crystal & case & functional & remark & thermochemical threshold energy at 0 K [eV] \\
\hline
SiCl2(SH)⁻ formation by electron attachment to gas-phase SiCl3(SH) with loss of a neutral chlorine atom & - & PBE0-D3(BJ)//ωB97X-D3(BJ) & not checked against measurements & 1.96 \\
process e⁻ + Si3Cl8 → Si(SiCl3)Cl2⁻ + SiCl3 (DEA, gas phase) & parent molecule: octachlorotrisilane & PBE0-D3(BJ)//ωB97X-D3(BJ) & not checked against measurements & 0.10 \\
the gas-phase dissociative electron attachment e⁻ + InMe(OH) → In(OH)⁻ + CH3 & - & r²SCAN-D4//ωB97X-D3(BJ) & not checked against measurements & 0.43 \\
gas-phase dissociative ionization e⁻ + MoCp(OMe)2 → MoCp(OMe) + OCH3⁺ (rearranged) + 2 e⁻ & - & B2GP-PLYP-D3(BJ)//ωB97X-D3(BJ) & not checked against measurements & 10.40 \\